Simulation summary

formula & case & theory & remark & result \\
\hline
bare AlN(10$\bar{1}$0) surface & ordered monolayer of the phosphonic acid C7H9O3P (R-PO(OH)2 → RPO3H* + H*, R = benzyl, H* on a surface anion), 3.24 molecules/nm², 1 per cell & optB88-vdW on rev-vdW-DF2 geometries & this kind of calculation missed its lab check; such changes were mostly too negative; protons moved, so the layer isn't quite the equation's product & change in work function on coating (the step in the vacuum level, with no band bending) 0.95 eV \\
unpassivated (110) face of rutile-structured TiO$_{2}$ & ordered monolayer of the alcohol C12H26O (R-OH → RO* + H*, R = dodecyl, H* on a surface anion), 5.23 molecules/nm², 2 per cell & rev-vdW-DF2 & this kind of calculation missed its lab check; sensitive to the slab's thickness; such changes were mostly too negative; not every molecule is bonded to the surface; protons moved, so the layer isn't quite the equation's product & change in work function on coating (the step in the vacuum level, with no band bending) -1.67 eV \\
bare Au(111) surface & ordered monolayer of the phosphonic acid C6H7O3P (R-PO(OH)2 → RPO3* + H2, R = phenyl), 4.58 molecules/nm², 2 per cell & r2SCAN+rVV10 on rev-vdW-DF2 geometries & this kind of calculation missed its lab check; such changes were mostly too negative; without the herringbone reconstruction & change in work function on coating 0.08 eV \\
bare Pt(111) surface & ordered monolayer of the amine C12H27N (R-NH2 → RNH2*, R = dodecyl), 5 molecules/nm², 1 per cell & rev-vdW-DF2 & this kind of calculation missed its lab check; such changes were mostly too negative & change in work function on coating -3.69 eV \\
bare Rh(111) surface & ordered monolayer of the phosphonic acid C6H7O3P (R-PO(OH)2 → RPO3* + H2, R = phenyl), 3.22 molecules/nm², 1 per cell & r2SCAN+rVV10 on rev-vdW-DF2 geometries & this kind of calculation missed its lab check; such changes were mostly too negative & change in work function on coating -0.98 eV \\
bare Cu(100) surface & ordered monolayer of the carboxylic acid C12H25NO2 (R-COOH → RCOO* + ½ H2, R = 11-aminoundecyl), 3.94 molecules/nm², 1 per cell & r2SCAN+rVV10 on rev-vdW-DF2 geometries & this kind of calculation missed its lab check; such changes were mostly too negative & change in work function on coating -0.60 eV \\